Computed values

- ZrTiFe2Ir2Si2 (space group P-4m2): revTPSS (remark: doubtful: it includes the strain energy of another functional's geometry) E_f -0.67 eV per atom
- titanium(III) nitride (space group I4/mmm, tetragonal): MACE-MPA-0 (machine-learned potential) E_f -1.78 eV per atom [experiment: TiN (fcc metal lattice, Fm-3m): formation enthalpy = -337.9 kJ/mol (298 K)]
- Hf5SSe4Te5 (space group P3m1, trigonal): DFT (LDA) (remark: doubtful: it includes the strain energy of another functional's geometry) E_f -1.11 eV per atom
- CoNi2Al3 (space group P4/mmm, tetragonal): SevenNet-0 (machine-learned potential) E_f -0.66 eV per atom
- Sc4RhNi2Zn (space group R-3m, rhombohedral): SevenNet-0 (machine-learned potential) E_f -0.62 eV per atom
- Pt2CoPdNi4Si4 (space group Amm2, orthorhombic): DFT-r2SCAN E_f -0.57 eV per atom
- Ag5Al2 (space group I4/mmm): DFT-r2SCAN E_f -0.03 eV per atom
- HgZn7S6Se2 (space group P3m1): SCAN E_f -0.82 eV per atom
- Hf3Pt2NiSi3 (space group Imm2): SCAN (remark: doubtful: it includes the strain energy of another functional's geometry) E_f -1.13 eV per atom
- Ga5P2AsSb2 (space group I-4m2, tetragonal): DFT-PBEsol E_f -0.22 eV per atom
- Rb2KYF6 (space group Fm-3m, cubic): DFT-HSE06 E_f -3.45 eV per atom
- RuWMoO8 (space group Cm, monoclinic): DFT-PBEsol E_f -1.77 eV per atom